Calculated properties

Q: What does SevenNet-l3i5+D3(BJ) (machine-learned potential) give for rhombohedral NbTaNa2O6 (R3)?
A: The energy of formation is -2.6 eV per atom.

Task: estimate the DFT-r2SCAN result for orthorhombic Nb3TaO8 (Cmmm).
Answer: energy of formation -2.8 eV per atom

Task: estimate the DFT-PBEsol result for hexagonal PdNi (P-6m2).
Answer: energy of formation 0.1 eV per atom

Q: What does DFT (LDA) give for hexagonal WSnSe4 (P-6m2)?
A: The energy of formation is -0.2 eV per atom.

Task: estimate the DFT-r2SCAN result for TiSiO4 (I-4).
Answer: energy of formation -3.0 eV per atom

Q: What does SCAN give for tetragonal Sn3In4Ba (P4/mmm) (remark: doubtful: it includes the strain energy of another functional's geometry)?
A: The energy of formation is -0.2 eV per atom.

Task: estimate the DFT-PBEsol result for monoclinic AlInSc2N4 (C2/m).
Answer: energy of formation -1.5 eV per atom

Q: What does optB88-vdW give for trigonal Ge2S2TeSe (P3m1)?
A: The energy of formation is -0.2 eV per atom.

Q: What does DFT-PBE give for tetragonal Al2GaIn3Sb6 (P-4m2) (remark: doubtful: it includes the strain energy of another functional's geometry)?
A: The energy of formation is -0.1 eV per atom.

Task: estimate the PBE+U result for TbNi2O4 (Cmcm).
Answer: energy of formation -2.1 eV per atom

Task: estimate the AM05 result for orthorhombic Pd2Pt2Fe3Mn (Pmmm) (remark: doubtful: it includes the strain energy of another functional's geometry).
Answer: energy of formation 0.0 eV per atom

Task: estimate the DFT-PBE result for HfZrSe4 (Pmmn).
Answer: energy of formation -1.1 eV per atom

Task: estimate the PBE+D3(BJ) result for orthorhombic TiZrN2Cl2 (Pmm2).
Answer: energy of formation -1.7 eV per atom

Task: estimate the revTPSS result for trigonal Ga3NPAs (P3m1) (remark: doubtful: it includes the strain energy of another functional's geometry).
Answer: energy of formation -0.1 eV per atom

Experimentally, ErAs (Fm-3m) has a formation enthalpy of -75.6 kcal/mol (NaCl structure).
Q: What does r2SCAN+D3(BJ) give for B1 ErAs (remark: doubtful: it includes the strain energy of another functional's geometry)?
A: The energy of formation is -1.4 eV per atom.

Task: estimate the DFT-r2SCAN result for hexagonal AlGaIn2O6 (P-6m2).
Answer: energy of formation -2.3 eV per atom

Task: estimate the TPSS result for orthorhombic Si4CGe3 (Amm2) (remark: doubtful: it includes the strain energy of another functional's geometry).
Answer: energy of formation 0.2 eV per atom

Task: estimate the DFT-PBEsol result for tetragonal AlInSb2 (P-4m2).
Answer: energy of formation -0.1 eV per atom

Q: What does DFT-PBEsol give for hexagonal Na2GeSnO4 (P-6m2) (remark: doubtful: it includes the strain energy of another functional's geometry)?
A: The energy of formation is -1.3 eV per atom.

Task: estimate the PET-OMat-S+D3(BJ) (machine-learned potential) result for YAlGa2N4 (Pm).
Answer: energy of formation -1.0 eV per atom

Task: estimate the DFT-PBEsol result for monoclinic Mo2HfN3 (C2/m) (C2/m atomic arrangement with 33% mixed pairs).
Answer: energy of formation -0.9 eV per atom

Task: estimate the LDA+SOC result for trigonal Bi2Y2AsCl (P3m1) (remark: doubtful: it includes the strain energy of another functional's geometry).
Answer: energy of formation -0.8 eV per atom

Task: estimate the SevenNet-l3i5 (machine-learned potential) result for Ba2RuSnO6 (P4/mmm).
Answer: energy of formation -1.9 eV per atom

Task: estimate the MACE-MPA-0 (machine-learned potential) result for tetragonal Ba8Sb4OH2 (I4/mmm).
Answer: energy of formation -1.2 eV per atom